{"compound": "layered perovskite K2SrTa2O7", "system": "(0 0 1) slab", "method": "r2SCAN", "E_surf [J/m²]": 0.24}
{"compound": "NaCl-type DySe", "system": "(1 0 0) slab", "method": "r2SCAN", "E_surf [J/m²]": 0.49}
{"compound": "tetragonal Ag8Cd", "space_group": "No. 139", "system": "(0 0 1) slab", "method": "r2SCAN", "E_surf [J/m²]": 0.99}
{"compound": "Sc2InO", "space_group": "P63/mmc", "system": "(10-11) surface", "method": "r2SCAN", "E_surf [J/m²]": 1.11}
{"compound": "MgZnS2", "space_group": "P-4m2", "system": "(112) surface", "method": "r2SCAN", "E_surf [J/m²]": 0.60}
{"compound": "trigonal Nb3W2Mo4", "space_group": "No. 164", "system": "(10-10) slab", "method": "r2SCAN", "E_surf [J/m²]": 3.19}
{"compound": "AlVO4", "space_group": "P-1", "system": "(001) surface", "method": "r2SCAN", "E_surf [J/m²]": 0.73}
{"compound": "α-CdSO4", "space_group": "No. 31", "system": "(0 1 0) slab", "method": "r2SCAN+rVV10", "E_surf [J/m²]": 0.60}
{"compound": "sulvanite-type Cu3NbSe4", "system": "(3 1 1) slab", "method": "r2SCAN+rVV10", "remark": "may be polar", "E_surf [J/m²]": 0.77}
{"compound": "Sr2Y3Te6", "space_group": "C2/m", "system": "(001) surface", "method": "r2SCAN+rVV10", "E_surf [J/m²]": 0.69}
{"compound": "tetragonal MgCdZn2Te4", "space_group": "No. 121", "system": "(0 0 1) slab", "method": "r2SCAN+rVV10", "E_surf [J/m²]": 0.48}
{"compound": "orthorhombic Li3Sr3Ni4N4", "space_group": "No. 71", "system": "(1 0 3) slab, no spin", "method": "LDA", "E_surf [J/m²]": 0.92}
{"compound": "monoclinic Cd2ZrO4", "space_group": "No. 12", "system": "(1 0 0) slab", "method": "r2SCAN", "E_surf [J/m²]": 0.67}
{"compound": "orthorhombic Sc3HfSi8", "space_group": "No. 25", "system": "(0 0 1) slab", "method": "r2SCAN", "E_surf [J/m²]": 1.59}
{"compound": "monoclinic Tl2Mn3S6", "space_group": "No. 12", "system": "(0 0 1) slab", "method": "r2SCAN", "E_surf [J/m²]": 0.15}
{"compound": "CuBeGaSe3", "space_group": "I-42d", "system": "(106) surface", "method": "r2SCAN", "E_surf [J/m²]": 0.49}